{"formula": "MnIr3", "sg": "I4/mmm", "case": "spins parallel", "xc": "v2-sregTM", "theoretical band gap [eV]": 0.00}
{"formula": "CaSiF6", "sg": "R-3", "xc": "HSE06", "theoretical band gap [eV]": 9.78}
{"formula": "In2AsPS6", "sg": "Pmmm, no. 47", "xc": "PBEsol", "theoretical band gap [eV]": 0.65}
{"formula": "ScCuSO", "sg": "R3m, no. 160", "xc": "HSE06", "theoretical band gap [eV]": 2.22}
{"formula": "Ti2ZrSnS8", "sg": "P2/m, no. 10", "xc": "evGW0@r²SCAN", "theoretical band gap [eV]": 1.20}
{"formula": "cubic TiAl3", "xc": "GW (G0W0@PBE)", "theoretical band gap [eV]": 0.00, "experimental value": "TiAl3 (phase not stated): band gap = 0 eV (metallic, no gap)"}
{"formula": "Ca3Re2O7", "sg": "I4/mmm, no. 139", "xc": "PBEsol", "theoretical band gap [eV]": 0.00}
{"formula": "HfFe6Ge6", "sg": "P6/mmm", "case": "-0.8% biaxial strain in the (10-10) plane", "xc": "PBEsol", "theoretical band gap [eV]": 0.00}